Calculated properties

Compound & Case & Theory & Remark & Result \\
\hline
amorphous In-Ga-Zn oxide (In:Ga:Zn = 4:2:3) & O atom (bonded to 2 In and 1 Zn; 3.16 Å from the defect) at an O vacancy (charge +2; the missing O was bonded to 1 In, 1 Ga and 1 Zn; nearest metals In at 2.3 Å, Zn at 2.7 Å, Zn at 2.7 Å, Ga at 3.2 Å and Ga at 3.4 Å) & LAK on r²SCAN geometries & such values missed their lab check; a learned potential made the glass; includes a lasting rearrangement of the glass & ¹⁷O quadrupolar coupling constant C_Q -2.95 MHz \\
amorphous 3:1:2 indium-gallium-zinc oxide & O atom (bonded to 4 In; 3.91 Å from the defect) at interstitial H (charge -1; as H on metal; nearest metals In at 1.9 Å, In at 2.0 Å, Zn at 2.3 Å, Zn at 2.8 Å and In at 3.2 Å) & LAK on r²SCAN geometries & such values missed their lab check; a learned potential made the glass; usually not the lowest form at this charge & ¹⁷O quadrupolar coupling constant C_Q 4.09 MHz \\
amorphous 1:4:1 indium-gallium-zinc oxide & O atom (bonded to 3 Ga; to 1 In and 3 Ga without the defect; 3.03 Å from the defect) at an O vacancy (charge 0; the missing O was bonded to 3 In and 1 Ga; nearest metals Ga at 1.6 Å, In at 1.8 Å, In at 2.6 Å, In at 2.7 Å and Ga at 3.2 Å) & LAK on r²SCAN geometries & such values missed their lab check; a learned potential made the glass & ¹⁷O quadrupolar coupling constant C_Q 3.25 MHz \\
amorphous Ga-Zn-O with Ga:Zn = 1:5 & O atom (bonded to 1 Ga and 3 Zn; 2.54 Å from the defect) at an O vacancy (charge +2; the missing O was bonded to 1 Ga and 2 Zn; nearest metals Ga at 1.8 Å, Zn at 2.1 Å, Zn at 2.5 Å, Zn at 3.2 Å and Zn at 3.6 Å) & LAK on r²SCAN geometries & such values missed their lab check; a learned potential made the glass & ¹⁷O quadrupolar coupling constant C_Q 2.69 MHz \\
a-InGaZnO$_4$ cooled at a rate of 3 × 10¹² K/s & O atom (bonded to 1 In and 2 Ga; 3.97 Å from the defect) at an O vacancy (charge +2; the missing O was bonded to 1 Ga and 2 Zn; nearest metals Zn at 2.1 Å, Ga at 2.1 Å, Zn at 2.9 Å, In at 2.9 Å and Ga at 3.1 Å) & LAK on r²SCAN geometries & such values missed their lab check; a learned potential made the glass; includes a lasting rearrangement of the glass & ¹⁷O quadrupolar coupling constant C_Q 5.18 MHz \\
amorphous In-Ga-O with In:Ga = 1:5 & O atom (bonded to 3 Ga; 2.77 Å from the defect) (the lower in coupling of 2 such) at an O vacancy with one H 2.9 Å away (charge -1; as H on metal; the missing O was bonded to 4 Ga; the metals nearest to the vacant site are Ga at 1.4 Å, Ga at 1.5 Å, Ga at 2.4 Å, Ga at 3.5 Å and Ga at 3.8 Å) & LAK on r²SCAN geometries & such values missed their lab check; a learned potential made the glass; metals trap two of the electrons, and in HSE06 such forms are almost never as stable as charge +1 & ¹⁷O quadrupolar coupling constant C_Q 4.38 MHz \\
amorphous In-Zn-O with In:Zn = 1:2 & O atom (bonded to 1 In and 2 Zn; to 2 In and 2 Zn without the defect; 2.53 Å from the defect) at an O vacancy with two H 4.3 Å away (charge 0; as two H on metals; the missing O was bonded to 4 In; the metals nearest to the vacant site are In at 2.2 Å, In at 2.7 Å, In at 2.7 Å, In at 2.9 Å and Zn at 3.0 Å) & DFT (r2SCAN) & such values missed their lab check; a learned potential made the glass; includes a lasting rearrangement of the glass; the sign means little, as η is near 1 & ¹⁷O quadrupolar coupling constant C_Q 4.40 MHz; electric-field-gradient (EFG) asymmetry η 0.91 \\
amorphous In-Ga-O with In:Ga = 2:1 & O atom (bonded to 3 In and 1 Ga at 1.93 to 2.27 Å), pristine, quenched model 8 & r²SCAN with semicore states & such values missed their lab check; a learned potential made the glass & ¹⁷O quadrupolar coupling constant C_Q -2.36 MHz \\